According to HSE06 hybrid DFT, the (V_Si + V_Ge) complex in zinc-blende SiGe (atomically ordered alloy, global-minimum geometry for each charge state q) (remark: the spin is unsure; not checked against measurements) has a Fermi level above E_V at which the stable charge state changes between -2 and -3, for a hydrostatic volume change of -1.5% of 0.995 eV.

According to LAK on r2SCAN geometries, an O atom (bonded to 2 In and 2 Ga; 3.41 Å from the defect) at an O vacancy holding one H (charge +1; as H on metal; the missing O was bonded to 2 In and 1 Zn; nearest metals In at 1.9 Å, Zn at 2.3 Å, In at 2.6 Å, Ga at 2.9 Å and Ga at 3.3 Å) in amorphous oxide with a metal composition of In:Ga:Zn = 3:2:1 (remark: such values missed their lab check; a learned potential made the glass; includes a lasting rearrangement of the glass) has a C_Q(¹⁷O) of -2.81 MHz.

According to r2SCAN+rVV10, Be-doped polar orthorhombic ZrO2 (Pca2₁) with Be on 3.12% of cation sites and charge-compensating vacancies on 1.56% of O sites (single-domain (111) epitaxial film at 0% in-plane biaxial strain, single Zr31BeO63 SQS, 1 ∥ long axis, 3 ∥ polarization defined relative to the fluorite phase) (remark: not checked against measurements) has an elastic constant C11 of 346 GPa, an elastic constant C22 of 361 GPa, an elastic constant C33 of 343 GPa, an elastic constant C23 of 113 GPa, an elastic constant C13 of 108 GPa and an elastic constant C12 of 139 GPa.

According to PBEsol ΔSCF on r2SCAN+rVV10 geometries, a surface O atom (bonded to 4 Mg, and to Zr of the adsorbate; 0.6 Å above the adsorbate-free surface's top heavy atom) beside intact adsorbed ZrCp(NMe2)3 on bare MgO(100) (coverage 0.71 per nm²) (remark: its lab check passed, but had no case like this; a bond of the surface opens) has an O 1s binding energy (referenced to the vacuum level of the adsorbate-free surface, calibrated to one measured line) of 534.08 eV and an O 1s core-level shift with respect to the substrate line of 0.04 eV.

According to DFT (PBEsol), SrTiO3 (perovskite, 8 f.u.) with Sc-for-Ti substitution (×1) and interstitial H (×1) (most stable of the configurations tested, unstressed, P1 space group) (remark: not checked against measurements; its symmetry isn't settled) has a lowest optical phonon frequency at q = 0 (41-atom cell, no non-analytic correction) of 27 cm-1 and a maximum optical phonon frequency at Γ (41-atom cell, LO–TO splitting neglected) of 2951 cm-1.

At the r2SCAN meta-GGA level, NbNiB2 (Pnma) (r2SCAN-relaxed structure, b < a < c) shows a mean Fermi velocity v_F of 3.96 ×10⁵ m/s.

According to transition-state theory on HSE06-D3(BJ)//r2SCAN+rVV10, the etch step (*O)2SiF2 + HF(g) → (*O)SiF3 + *OH (HF breaking the Si-O back bond, with a neighbouring group of the surface as the proton's relay) on amorphous SiO2 with 4.1 OH per nm² (at a site where one Si atom starts bonded to F at 1.58, F at 1.58, O at 1.59, O at 1.61 Å, 1.45 nm² cell) (remark: r2SCAN+rVV10 missed its lab check on barriers; one patch of a glass that a learned potential made; one site of one small amorphous model; the surface is metastable, as it has a lower form) has a base-10 logarithm of the forward rate per unoccupied site in s⁻¹, from the gas at 1 Torr, 25 °C of -29.7, a base-10 logarithm of the forward rate per unoccupied site in s⁻¹, from the gas at 1 Torr, 250 °C of -16.0, a base-10 logarithm of the forward rate per unoccupied site in s⁻¹, from the gas at 1 Torr, 600 °C of -8.6, a log10(k/s⁻¹) from the adsorbed state at 25 °C of -28.4, a log10(k/s⁻¹) from the adsorbed state at 250 °C of -10.9 and a log10(k/s⁻¹) from the adsorbed state at 600 °C of -1.6.

According to LAK + Landauer transport, Cu at the (20-21)[1-210] symmetric tilt boundary in hexagonal close-packed Ru (substitutional at Ru site, 1.39 solute atoms/nm²) (remark: the same calculation in r2SCAN missed its lab check on pure metals' clean boundaries; may not be converged) has a segregation-induced change in GB specific resistance of 0.066 fΩ m², a RA product of 0.532 fΩ m², a ⟨R⟩, average electron reflection probability of 44.5 % and an area-normalised Landauer conductance, G/A of 0.8362 ×10¹⁵ S/m².

According to B2GP-PLYP-D3(BJ)//ωB97X-D3(BJ), gaseous MoCl(CO)4 (name: tetracarbonylchloromolybdenum) (remark: not checked against measurements; a ground state's spin is unsure) has an adiabatic ionization potential of 8.00 eV.

At the r2SCAN+rVV10 level, a Cl atom (bonded to Al) of intact adsorbed AlCl3 on pristine Mo(110) (adsorbate coverage of 0.89 per nm²) (remark: at best metastable, as a reacted form is lower) shows a Cl–Al bond length of 2.11 Å and a height relative to the topmost heavy atom of the surface before adsorption of 4.2 Å.

At the HSE06-D3(BJ)//r2SCAN+rVV10 level, the reaction [C4H9S]* + Hf(OtBu)4 → OtBu* + [C4H9S]Hf(OtBu)3 (Hf(OtBu)4 = tetrakis(tert-butoxo)hafnium) at a full inhibitor layer of butanethiol (bound by BuSH + OH* → C4H9S* + H2O; 3.3 per nm²) on non-crystalline HfO2 with 6.7 surface OH groups per square nanometer (simulation cell cross-section 1.19 nm²) (remark: not checked against measurements; one patch of a glass that a learned potential made) shows an energy change of reaction from isolated reactants to adsorbed products of -0.48 eV.

According to rev-vdW-DF2, CH2NH2* → CH2* + NH2* on Ni-terminated δ-Ni2Si(100) (b < a < c) has a breaking C-N bond distance at the TS of 2.14 Å, a ν_imag of the transition state (magnitude, slab frozen) of 273 cm-1, a total net Bader charge of the adsorbed species in the TS geometry of -0.77 e and a zero-point vibrational energy correction to the forward reaction barrier of -0.12 eV.